Computed values

Calculations on Mo1 Nd2 O6 (C2/c) with r²SCAN yield a bulk modulus of 112 GPa.
With r²SCAN, we obtain for FeAl2TiN4 (P3m1) (wavelength: 555, thickness: 200) a least plasma energy over polarisations of 0.00 eV, a ratio of the second-greatest to the greatest of the three principal plasma energies of 0.87, a reflectance at 555 nm of 23 %, a plasmonic quality −ε1/ε2 at 555 nm of 0.00, a lightness L* of 55 and a redness a* of 3.